First-principles data

Calculations on a C dangling bond with three Si back bonds near the interface of SiO2 on 4H-SiC{0001} polar faces (0.8 Å into the 4H-SiC from interface 2, the C face, (000-1), of 4H-SiC against SiO2, total charge 0, reaction: C-H + HCl → C-Cl + H2) with hybrid DFT (HSE06) (remark: one path at one site in one model; the reactants have a lower arrangement; not checked against measurements) yield a reactant-state energy measured from the neutral passivated site and a gas-phase HCl molecule at infinite separation of 0.72 eV.